Simulation summary

According to HSE06 hybrid DFT, Cs₃Rb₄KCl₈ [No. 166] has a computed SOC-corrected band gap of 6.21 eV. According to HSE06 hybrid DFT, Pb₄Zr₃TiO₁₂ [No. 1] has a computed SOC-corrected band gap of 3.70 eV. According to r2SCAN meta-GGA, Ta₄V₂Ga₃C₃ [No. 15] has a computed SOC-corrected band gap of 0.00 eV. At the r2SCAN meta-GGA level, La₅Pt₂Bi [No. 140] shows a computed SOC-corrected band gap of 0.00 eV. According to r2SCAN+rVV10, V2TeSe3 [Pm] has a computed SOC-corrected band gap of 0.00 eV. At the HSE06 hybrid DFT level, NiPd3Sb2 [Cmc21] shows a computed SOC-corrected band gap of 0.00 eV. At the r2SCAN meta-GGA level, Ta₄GeC₂N [No. 187] shows a computed SOC-corrected band gap of 0.00 eV. According to HSE06 hybrid DFT, Rh5IrS8 [F-43m] has a computed SOC-corrected band gap of 0.00 eV. Experimentally, TaN (P-62m) has a band gap of 0 eV (ε, hexagonal, a metal, no gap). According to HSE06 hybrid DFT, epsilon-TaN [No. 189] has a computed SOC-corrected band gap of 0.00 eV. According to r2SCAN meta-GGA, Zr₄Ru₅Sn [No. 123] has a computed SOC-corrected band gap of 0.00 eV. At the r2SCAN+rVV10 level, Ba₂IrGa₂ [No. 166] shows a computed SOC-corrected band gap of 0.00 eV. At the r2SCAN meta-GGA level, TiTa5W6 [Immm] shows a computed SOC-corrected band gap of 0.00 eV.